epsilon-Ag3Sn (Pmmn), (100) surface, 7.3 Å film by PET-OMat-S (machine-learned potential) → surface energy γ 0.55 J/m2
GeSi5N8 (No. 82), neutral Si vacancy defect (Vac_Si) (site 1 of 2), pure-element reservoirs, 28-atom supercell by PET-OMat-S (machine-learned potential) → formation enthalpy 10.10 eV
Al3BN4 (No. 215) by DFT (PBEsol) → density 3.322 g/cm3, nearest-neighbor distance averaged over all atoms 1.735 Å, lattice constant a 4.196 Å, average nearest-neighbor distance around B (CN = 4) 1.649 Å, average nearest-neighbor distance around Al (CN = 4) 1.879 Å
AlNbN2Br2 (No. 6) by PBE+D3(BJ) → lattice constant a 5.633 Å, b lattice parameter 3.261 Å, c-axis length 5.664 Å, density 4.931 g/cm3, nearest-neighbor distance averaged over all atoms 2.188 Å, β (conventional cell) 94.99 deg
Ba3GaN3, film with its surfaces parallel to the (0001) planes, ~8 Å thick, indexed on the ordered crystal's axes, outermost Ga replaced by Al by HSE06 hybrid DFT → E_vac − E_VBM 3.35 eV
BiSbTe3 (No. 10) by r2SCAN+D3(BJ) → formation energy from the elements -0.20 eV per atom
Sb2O2BrI (P4mm), sheet, 1 layer by HSE06 hybrid DFT → computed minimum direct band gap 2.682 eV
ZnZr2NiIn (No. 65) by DFT (PBE) → lattice constant a 10.27 Å, b lattice parameter 10.39 Å, c-axis length 3.457 Å, density 7.586 g/cm3, nearest-neighbor distance averaged over all atoms 2.636 Å, average nearest-neighbor distance around Ni (CN = 9) 2.706 Å
CaAl2Si2(11-20) slab (No. 164), 4.1-Å-thick slab by PBE+D4 (remark: doubtful: it includes the strain energy of another functional's geometry) → surface energy γ 1.05 J/m2
PbCd5S5Te (No. 8) by DFT (PBE) → average electron effective mass 0.35 mₑ
NaHg2 (P6/mmm), (10-10) surface, 4.5 Å film by revPBE (remark: doubtful) → electronic density of states near the Fermi level (within about 0.2 eV) 0.216 states/eV per atom
Sn2PbGeSe4, sheet by DFT (PBE) (remark: doubtful) → E_vac − E_VBM 4.37 eV
Ga3AlPAs3 (No. 38), neutral As self-interstitial (As_i), 32 atoms per supercell by DFT (PBE) → largest atomic shift in the host crystal 1.228 Å
rhombohedral WS2, two-dimensional crystal, 3 monolayers by PBE+D3(BJ) → hole effective mass m_h* harmonically averaged over directions 0.691 mₑ
Cd5S2Se2Te (No. 119) by DFT (PBEsol) → second-order elastic constant C13 47.09 GPa, second-order elastic constant C33 62.53 GPa, second-order elastic constant C44 22.37 GPa, Poisson's ratio from the Hill-averaged bulk and shear moduli 0.366, polycrystalline P-wave velocity 3.699 km/s, v_t (polycrystal) 1.702 km/s
Pb2SnTiO6 (No. 99), neutral Pb vacancy defect (Vac_Pb), pure-element reservoirs, 40-atom supercell by PET-OMAD-S (machine-learned potential) → formation enthalpy 3.95 eV